First-principles data

formula & space group & functional & DOS within ~0.2 eV of E$_F$ [states/eV per atom] & Fermi-surface average of v$_F$ [10⁵ m/s] \\
\hline
TaTiN & P3m1 & GGA-PBE & 0.274 & 3.777 \\